Simulation summary

Compound  Symmetry  System  Method  Remark  Result
monoclinic HfO2  -  silicon hopping between interstitial positions, path: the lowest for long-range travel within one plane, charge +4  HSE06  not checked against measurements  lowest principal value of the saddle's elastic dipole less the ground state's orientation average (positive if it expands the crystal) -19.3 eV; middle principal value of the saddle's elastic dipole less the ground state's orientation average (positive if it expands the crystal) 4.9 eV; highest principal value of the saddle's elastic dipole less the ground state's orientation average (positive if it expands the crystal) 18.2 eV
bare NiSi(010), in the setting Pnma, whose b is the shortest axis  -  C atom (bonded to 3 H and C; one of 4 alike) of intact adsorbed SiH3(NiPr2), coverage 0.89 per nm²  PBEsol ΔSCF on r2SCAN+rVV10 geometries  its lab check passed, but had no case like this; the thin slab distorts; the surface is metastable, as it has a lower form  core-level C 1s binding energy (from the Fermi level, calibrated to one measured line) 284.64 eV
CH3NHCH adsorbed at the Si-terminated (011) face of MnP-structured RhSi, with axes b < a < c  -  -  rev-vdW-DF2  -  net Bader charge on the adsorbate -0.32 e; work function change on adsorption (one adsorbate per 1.58 nm²) -0.62 eV; highest harmonic wavenumber of the adsorbate 3203 cm-1
α-PbO2-type TiO2 supercell of 8 formula units with 1 Ti replaced by Zn and another 2 by Sb  -  most stable configuration found, fully relaxed cell, C2 symmetry  r2SCAN+rVV10  not checked against measurements; the α-PbO2-type cell's phonons weren't tested  mean bond length of Sb 1.984 Å; effective coordination number of Sb 6; mean bond length of Ti 1.939 Å; effective coordination number of Ti 5.4; mean bond length of Zn 2.066 Å; effective coordination number of Zn 5.6
gas-phase EI fragmentation pathway HfO(OH) + e⁻ → [HfO]⁺ + OH + 2e⁻  -  -  B2GP-PLYP-D3(BJ)//ωB97X-D3(BJ)  not checked against measurements  thermochemical threshold energy at 0 K 12.47 eV
a-InGaZnO (In:Ga:Zn = 5:1:3)  -  In atom (bonded to 4 O; to 5 O without the defect; 2.19 Å from the defect) at an O vacancy (charge 0; the missing O was bonded to 4 In; nearest metals In at 1.8 Å, In at 2.2 Å, In at 2.3 Å, In at 2.5 Å and In at 3.7 Å)  r2SCAN  not checked against measurements; a learned potential made the glass; with the core hole its sign may differ  initial-state In 1s binding-energy shift (relative to its element's mean in the defect-free film) 0.54 eV; initial-state In 1s binding-energy shift (relative to the same atom without the defect) 0.37 eV
thermal ALD of WSi2 on Si-terminated tetragonal WSi2(112) from WCl5, then SiH3Cl  -  doses: 10 Pa for 2 s then 100 Pa for 10 s, with 5 s purges  a mean-field microkinetic model on optB88-vdW//rev-vdW-DF2 (worse than guessing on published processes)  this model missed its lab check; some by-products' volatility is assumed; saturation is unsure, as dense layers rebuild the surface; a dose's limit may be the assumed depth at some temperatures  highest temperature of the ALD window (scanned from 50 to 400 °C) 400 °C
α-Al2O3  -  silicon-vacancy pair (Si_Al–V_O), charge -2, spin 1/2, about C1 symmetry, nucleus: O with 3 Al at 1.76 to 1.83 Å, 2.74 Å from the atom with the most spin  DD-PBE0 on HSE06 geometries  -  isotropic ¹⁷O hyperfine coupling a -58.5 MHz; axial ¹⁷O hyperfine coupling b (A∥ = a + 2b) -7.39 MHz; quadrupole coupling eQVzz/h of ¹⁷O 3.10 MHz; net spin on the atom (in its Voronoi cell) 0.065 electrons
atomic iodine adsorbed on IrAl(110) exposing both Al and Ir atoms  -  -  detailed balance with unit sticking on r2SCAN+rVV10//rev-vdW-DF2  the same calculation in rev-vdW-DF2 missed its lab check on binding energies  log10 of the desorption rate constant in s⁻¹ (200 °C) -18.4; log10 of the desorption rate constant in s⁻¹ (300 °C) -12.8; log10 of the desorption rate constant in s⁻¹ (400 °C) -8.8
H-capped silicon (100)-(2×1) surface, one H on each atom of the dimers  -  tricarbonyl(cycloheptatriene)molybdenum adsorbed, 1.18 nm² of surface per supercell  transition-state theory on HSE06-D3(BJ)//r2SCAN+rVV10  not checked against measurements  log10 of the rate constant of molecular desorption in s⁻¹ (150 °C) 10.9; log10 of the rate constant of molecular desorption in s⁻¹ (250 °C) 12.3
sinoite (Si2N2O)  -  oxygen-vacancy pair (O_N–V_N), charge -1, spin 1/2, about C1 symmetry, nucleus: Si with 1 O at 1.63 Å and 3 N at 1.71 to 1.73 Å, 5.26 Å from the atom with the most spin  PBEsol on HSE06 geometries  -  net spin on the atom (in its Voronoi cell) 0.015 electrons
bixbyite In2O3  -  iron-for-indium substitution (Fe_In), In site symmetry S6, defect charge 0, 5 unpaired e⁻, N_def = 1e20 cm^-3  r2SCAN + T-matrix and Boltzmann transport  this method missed its lab check; leaves out scattering by the defect's spin or reorientation  lattice thermal conductivity at 300 K (with only the defect's mass change) 13.1 W/(m K); lattice thermal conductivity at 300 K (with only the defect's force-constant change) 13.2 W/(m K)
CNC(CH3)NC adsorbed on Ru(0001)  -  -  optB88-vdW//rev-vdW-DF2  the same calculation in rev-vdW-DF2 missed its lab check  formation energy (against CH4(g), NH3(g) and H2(g)) 4.58 eV
Co(0001), with a full layer of H in fcc hollows  -  band of the in-plane vibration of H bonded to three Co (the 3rd highest in wavenumber of 4 such; one mode per cell), computational cell 0.8 nm² in area  r2SCAN+rVV10  such values missed their lab check in r2SCAN+rVV10  harmonic wavenumber 974 cm-1; harmonic wavenumber with D in place of H 689 cm-1
self-trapped holes (a peroxide at charge +2) in amorphous InGaZnO4 of low density (5.53 g/cm³)  -  on atoms within a few Å of an O site at the top of the valence band, originally bonded to Ga at 2.00 Å, Zn at 2.06 Å, In at 2.08 Å, In at 2.16 Å, Fermi level at the conduction band minimum, against the perfect film  HISS  a learned potential made the glass; not checked against measurements, and a related check on crystals missed; a single hole may be bound too weakly; one site in one model; includes a lasting rearrangement of the glass; a lower form of another sort isn't counted  formation energy (charge +1) 2.40 eV
H2PO4⁻-mediated hydrolysis of the Si–O linkage in the SiO2 model compound Si(OH)3-OSi(OH)3 under aqueous conditions  -  extra explicit waters: 3, etchant: 1 M, mechanism: associative, path: alternative to the lowest found  r2SCAN-D4/SMD//B3LYP-D4  this method missed its lab check  Gibbs energy barrier at 25 °C (largest rise from the reactants or any minimum reached first) 67.2 kJ/mol
gaseous RhF5  -  name: rhodium pentafluoride  CCSD(T)//ωB97X-D3(BJ)  not checked against measurements  adiabatic electron affinity 5.90 eV
the reaction ring-C6* → chain-C6* on Mo(110)  -  chain-C6: a chain of bare carbon atoms, ring-C6: a ring of bare carbon atoms  RPBE//rev-vdW-DF2  the saddle has no imaginary mode on a rigid slab; the barrier may be too low, as DFT didn't follow the whole path  activation barrier from the adsorbed reactant 0.75 eV
gaseous WCl4  -  name: tungsten tetrachloride  ωB97M-V//ωB97X-D3(BJ)  -  W 5d share of the extra electron's orbital in the relaxed anion 71 %; Cl 3p share of the extra electron's orbital in the relaxed anion 24 %; root-mean-square radius of the extra electron's orbital in the relaxed anion 1.7 Å
(201) Co1 Si1 surface  P2_13  outer planes as cut: Co/Si/Si/Si at depths of 0.0/0.2/0.4/0.8 Å  r2SCAN+rVV10//rev-vdW-DF2  not checked against measurements  surface energy (at mid-range chemical potentials) 2.73 J/m2
wurtzite CoO(0001) with 5.7 bridging OH per nm² (a model of cobalt's native oxide)  -  reaction C2H3O2* + H2 → AcOH + H* at a full inhibitor layer of acetic acid (bound by AcOH + OH* → C2H3O2* + H2O; 5.7 per nm²), 1.40 nm² cell, gas at 10 Pa  transition-state theory on r2SCAN+rVV10  this method missed its lab check on layers' densities and losses; a higher saddle may lie on the way; the saddle may be that of another motion; the top comes before the co-reactant splits  log10 of the net rate per site in s⁻¹, ignoring competing reactions (150 °C) -17.4; log10 of the net rate per site in s⁻¹, ignoring competing reactions (250 °C) -12.6; log10 of the net rate per site in s⁻¹, ignoring competing reactions (350 °C) -9.3; log10 of the net rate per site in s⁻¹, ignoring competing reactions (450 °C) -7.0
amorphous HfO2 on an amorphous In2O3 substrate  -  O atom (bonded to 1 H at 0.97 Å and 2 In at 2.17 to 2.18 Å; bonded to the added H; 5.6 Å into the amorphous In2O3 from the interface) at an O vacancy with added 2 H (charge +4; 2.1 Å into the amorphous In2O3 from the interface) in a stack  HSE06 ΔSCF  atoms' shifts narrowly missed their lab check; one small model of the interface; the passivant doesn't stay bonded at the defect  core-level O 1s binding-energy shift (relative to the mean line inside the amorphous In2O3 without the defect) 2.58 eV
O vacancy near the interface of amorphous HfO2 on single-layer WSe2  -  3-coordinated site (all Hf) in amorphous HfO2, 2.0 Å away from interface 2  HSE06+D3(BJ)  one site in one model; shallow levels aren't counted; the defect moves or rebonds away from this site; a lower structure may be missing  stable charge with the Fermi level at the VBM of monolayer WSe2 2 e; stable charge with the Fermi level at the CBM of monolayer WSe2 0.00 e
N2H4 adsorbed on a free monolayer of WSe2  -  coverage 0.66 per nm², intact  r2SCAN+rVV10  -  shortest nonbonded distance from adsorbate N to surface Se 3.39 Å; largest change in N-H bond length on adsorption 0.003 Å; largest change in N-N bond length on adsorption -0.003 Å
bare Ir(111) surface  -  surface Ir atom (bonded to H and 9 Ir; level with the adsorbate-free surface's top heavy atom; one of 2 alike) beside reacted PH3 (split into PH2 (on Ir) and H (on Ir)), areal coverage of 0.98 per square nanometer  r2SCAN+rVV10  other products may be lower  bond length Ir-H 1.92 Å; shortest bond length Ir-Ir 2.66 Å; longest bond length Ir-Ir 2.79 Å
tetragonal BaTiO3  P4mm  Co on Ba's site  r2SCAN  the perfect host is probably unstable at 0 K  unpaired electrons (charge +2) 3; unpaired electrons (charge +1) 2; unpaired electrons (charge 0) 3; local moment on the Co atom (charge +2, in its PAW sphere) 2.18 μB; local moment on the Co atom (charge +1, in its PAW sphere) 1.77 μB; local moment on the Co atom (charge 0, in its PAW sphere) 2.61 μB
gaseous ZnEt(NEt2)  -  name: (diethylamido)(ethyl)zinc  binary-encounter-Bethe (BEB) theory on Hartree-Fock orbitals with an ωB97M-V threshold  not checked against measurements  peak total electron-impact ionization cross section 21.5 Å²; electron energy at the peak of the ionization cross section 76 eV
an extra F atom in amorphous Ta36Si14N50  -  in one cell, at the highest saddle of the easiest endless path, with nearby atoms Si 2.05, Ta 2.23, Ta 2.23, N 2.27, Ta 2.57 Å away  r2SCAN  a learned potential made the glass  imaginary vibrational frequency of F in the fixed host (lowest of three modes) 107 cm⁻¹; vibrational frequency of F in the fixed host (middle of three modes) 296 cm⁻¹; vibrational frequency of F in the fixed host (highest of three modes) 421 cm⁻¹
a-InGaO (In:Ga = 2:1)  -  O atom (bonded to 3 In and 1 Ga; 2.69 Å from the defect) at an O vacancy (charge +2; the missing O was bonded to 1 In and 2 Ga; nearest metals Ga at 2.3 Å, Ga at 2.4 Å, In at 2.4 Å, Ga at 3.1 Å and Ga at 3.1 Å)  LAK on r2SCAN geometries  such values missed their lab check; a learned potential made the glass; the structure isn't a minimum in HSE06; includes a lasting rearrangement of the glass; the sign means little, as η is near 1  quadrupole coupling C_Q of ¹⁷O -2.99 MHz
rutile MgF2  P42/mnm  Fe on Mg's site  DD-RSH-CAM  less sure for a partly filled d or f shell; the host's gap may be too wide; this method missed its lab check  transition level above valence band (+1/0) 7.99 eV; transition level below conduction band (+1/0) 6.22 eV; transition level above valence band (0/-1) 13.44 eV; transition level below conduction band (0/-1) 0.77 eV
silicon on the Al sublattice at the Σ3 (112)[1-10] symmetric tilt grain boundary in RuAl with the CsCl structure  -  1.15 solute atoms/nm²  PBEsol + Landauer transport  the same calculation in r2SCAN missed its lab check on pure metals' clean boundaries; the solute hardly binds there; the solute's site lies off the boundary plane; may not be converged  specific resistance added to the clean boundary's 0.010 fΩ m²; specific resistance 0.632 fΩ m²; mean electron reflection probability 46.3 %; Landauer conductance per area 0.7330 ×10¹⁵ S/m²
the aqueous cleavage of the Si-N bond of Si(OH)3-NHSiH3 (a cluster model of silicon nitride) by F⁻  -  no further explicit waters, etchant at 1 mol/L, associative path  DLPNO-CCSD(T)/CBS//B3LYP-D4 plus ωB97M-V/SMD solvation  this method missed its lab check; with so few waters the separated reactants lie too high, so the etchant seems too reactive  Gibbs energy of the reactant complex relative to the separated reactants (25 °C) -37.4 kJ/mol; Gibbs energy of the first transition state relative to the separated reactants (Si-F forms, 25 °C) -16.8 kJ/mol; Gibbs energy of the intermediate relative to the separated reactants (adduct, 25 °C) -52.1 kJ/mol; Gibbs energy of the second transition state relative to the separated reactants (Si-N breaks and H transfer, 25 °C) 23.9 kJ/mol; Gibbs energy of the product complex relative to the separated reactants (25 °C) -58.7 kJ/mol